PBE+D3(BJ) run on BAlPSb (Pmm2, #25) (remark: doubtful: it includes the strain energy of another functional's geometry) finished: ΔHf = 0.11 eV/atom
rev-vdW-DF2 run on CdSnCl4 (C2/m) finished: ρ_calc = 3.809 g/cc, average nearest-neighbor distance = 2.700 Å, lattice parameter a = 11.63 Å, b-axis length = 4.008 Å, cell length c = 7.136 Å, interaxial angle β in the conventional cell = 102.3 °
LDA run on Hf2NbCr2N5 (R3m, #160), -1% biaxial strain parallel to (0001) (remark: doubtful) finished: DOS near EF (about ±0.2 eV) = 0.496 states/eV per atom, degree of spin polarisation around EF = 20.83 %, strain energy Es = 3.258 meV/atom
GW (G₀W₀@PBE) run on h-scandium nitride finished: calculated Eg = 1.42 eV; vs measured: ScN (Fm-3m): band gap = 0.9 eV
LAK run on NbRuIrCo (Pmmm, #47) finished: DOS near EF (about ±0.2 eV) = 0.803 states/eV per atom, average electron speed at the Fermi level = 3.966 10⁵ m/s
MACE-MPA-0+D3(BJ) (machine-learned potential) run on LaYAl2O6 (P4/mmm, #123), applied [110]–[001] shear of +0.75% finished: strain energy Es = 0.257 meV/atom, stress in shear = 1.056 GPa
PET-OMat-S+D3(BJ) (machine-learned potential) run on tungsten disulfide (WS2) (P63/mmc, #194), ε = +1.5% along [1-100], all other strain components zero finished: strain energy Es = 2.750 meV/atom, uniaxial stress σ (positive in tension) = 3.308 GPa
HSE run on BaCaRe2H18 (P-3m1, #164) finished: calculated smallest direct gap = 4.673 eV
GGA-PBEsol run on Cd5ZnO6 (P-3m1) finished: volume per atom = 12.5 Å³ per atom
GGA-PBEsol run on ScLuO3 (R-3c) (remark: without LO-TO splitting) finished: top zone-centre optical mode = 619 cm^-1
PBE+D3 run on CuAlO2 (P63/mmc), on the lattice of CuGaO2 finished: calculated smallest direct gap = 2.164 eV
GGA-PBEsol run on cadmium iodide (CdI2), 2D sheet finished: average nearest-neighbor distance = 2.972 Å, out-of-plane distance between the outermost atoms = 3.406 Å, lattice parameter a = 4.219 Å, average distance from the I site to its 3 nearest neighbors = 2.972 Å
GGA-PBEsol run on ordered Cd0.5Zn0.5O (P-4m2, #115), -0.5% biaxial strain parallel to (100) finished: strain energy Es = 0.412 meV/atom, average in-plane stress (tensile positive) = -0.888 GPa
B3LYP run on Sc2AlInN4 (Cm, #8) finished: calculated Eg = 2.91 eV
GGA-PBEsol run on δ-MoN (P63mc) finished: DOS near EF (about ±0.4 eV) = 0.401 states/eV per atom
MACE-MPA-0 (machine-learned potential) run on olivine lithium iron arsenate finished: GH = 30.81 GPa, VRH-averaged elastic modulus E = 82.24 GPa